Simulation summary

(Zn, Si)-codoped w-AlN with Zn on 4.17% and Si on 4.17% of cation sites (stress-free, Al44Zn2Si2N48 SQS supercell, one configuration) was studied in LDA (remark: the same calculation in r2SCAN+rVV10 missed its lab check), where its electromechanical coupling coefficient k_t² equals 7.3 %.
Within PBEsol, GaN in the wurtzite structure with 2.08% of its cations and 2.08% of its nitrogen atoms removed to form compensating vacancies (Ga47N47 periodic cell, no epitaxial constraint, relaxed lattice) (remark: not checked against measurements; the gap is narrow, which makes responses unsure) is found to have an electromechanical coupling coefficient k_t² of 1.4 %.
Within HSE06, Al0.83Sc0.17N (wurtzite), Gd content 8.33% of cation sites (stress-free, Al36Sc8Gd4N48 SQS supercell, one configuration) (remark: the same calculation in r2SCAN+rVV10 missed its lab check) is found to have an electromechanical coupling coefficient k_t² of 14.1 %.
wurtzite GaN with Zn on 6.25% of the cation sites and compensating vacancies on 2.08% of the N sites (stress-free, one quasi-random Ga45Zn3N47 cell) was studied in r2SCAN (remark: not checked against measurements), where its electromechanical coupling coefficient k_t² equals 1.6 %.
Within HSE06, Al0.75Sc0.25N (wurtzite), Gd content 12.5% of cation sites (stress-free, Al30Sc12Gd6N48 SQS supercell, one configuration) (remark: the same calculation in r2SCAN+rVV10 missed its lab check) is found to have an electromechanical coupling coefficient k_t² of 19.0 %.
Al0.67Sc0.33N (wurtzite), B content 8.33% of cation sites (stress-free, Al28Sc16B4N48 SQS supercell, one configuration) was studied in r2SCAN+rVV10 (remark: this method missed its lab check), where its electromechanical coupling coefficient k_t² equals 13.6 %.
Al0.67Sc0.33N (wurtzite), Ga content 16.7% of cation sites ((0001)-oriented film at 0% biaxial strain, single Al24Sc16Ga8N48 special quasirandom structure) was studied in PBEsol (remark: the same calculation in r2SCAN+rVV10 missed its lab check), where its electromechanical coupling coefficient k_t² equals 19.6 %.
wurtzite GaN with Gd on 8.33% of the cation sites (stress-free, one quasi-random Ga44Gd4N48 cell) was studied in PBEsol (remark: not checked against measurements), where its electromechanical coupling coefficient k_t² equals 3.0 %.